Simulation summary

Calculations on the Pd_Al defect in tetragonal CuAlTe2 in I-42d (1 in 8) with HSE06 yield a calculated widest gap near the Fermi level of 1.507 eV and a calculated gap between filled and empty levels of 0.000 eV. Experimentally, undoped CuAlTe2 (I-42d) has a band gap of 2.06 eV (approximate).

Calculations on monoclinic CrMo2C2 in C2/m with PBEsol yield a longitudinal speed of sound in a polycrystal of 7.201 km/s, a transverse speed of sound in a polycrystal of 3.641 km/s and an elastic Debye temperature of 551.9 K.

Calculations on the V_Y^× defect (next to 3 P and 3 S) in monoclinic Y8P3S4 in C2/m (30-atom cell) with r2SCAN yield a density of states within about 0.4 eV of the Fermi level of 0.334 states/eV per atom.

Calculations on PtZn5Co3 in Imm2 with PET-OMat-S (machine-learned potential) yield a transverse speed of sound in a polycrystal of 2.166 km/s and an elastic Debye temperature of 308.2 K.

Calculations on MgPt2Zn2Ga2 in R-3m with PBEsol yield an energy of formation of -0.53 eV per atom.

Calculations on the Br_O defect (4-fold site) in 6H-Ba4Ta2O9 in P6_3/m (1 in 18) with HSE06 yield a substitution energy of 3.19 eV.

Calculations on a (100)-oriented surface of tetragonal Pt4Si in P4/nmm (3.9 Å film) with HSEsol (remark: doubtful) yield a density of states within about 0.2 eV of the Fermi level of 0.418 states/eV per atom.

With BEEF-vdW, we obtain for a (110)-oriented surface of tetragonal Y5PtTe4 in I4/mmm (6.0 Å film) a work function of 3.53 eV.

Calculations on orthorhombic V2TiMoS8 in Pmm2 with r2SCAN+D3(BJ) yield a lattice constant a of 3.202 Å, a lattice constant b of 11.96 Å and a lattice constant c of 5.579 Å.

Calculations on a neutral La interstitial in La2Y3ScTe6 in P-1 (36-atom cell, from the pure elements) with r2SCAN+D3(BJ) yield a defect formation energy of 1.97 eV.

Calculations on a neutral Ni-on-Al antisite in NiAgAl2 in P4/mmm (32-atom cell, from the pure elements) with HSE06 (remark: doubtful: it includes the strain energy of another functional's geometry) yield a defect formation energy of 0.40 eV.

With PBEsol, we obtain for a (10-11)-oriented surface of trigonal Sm2O2S in P-3m1 (5.9 Å film) a density of states within about 0.2 eV of the Fermi level of 3.259 states/eV per atom, a spin polarisation near the Fermi level of 100 % and a largest spin moment on one atom of 4.978 μB.

Calculations on a (010)-oriented surface of monoclinic SnSi6C in Cm (3.6 Å film) with HSE06 (remark: doubtful: it includes the strain energy of another functional's geometry) yield a surface energy of 0.87 J/m².

With r2SCAN, we obtain for the Pd_Sb^× defect in tetragonal MgPt4PdSb in P4/mmm (28-atom cell) a density of states within about 0.4 eV of the Fermi level of 0.641 states/eV per atom.

With HSE06, we obtain for the Y_Pd^× defect (next to 8 Pd and 4 Y) in tetragonal Y2Pd5Ag in I4/mmm (32-atom cell, from the pure elements) (remark: doubtful: it includes the strain energy of another functional's geometry) a defect formation energy of 2.01 eV.

With PBEsol, we obtain for Zn substituting for Rh in Mn2Ir9Rh in P4/mmm (1 in 4) a density of states within about 0.4 eV of the Fermi level of 0.959 states/eV per atom, a spin polarisation near the Fermi level of 17.30 % and a largest spin moment on one atom of 2.069 μB.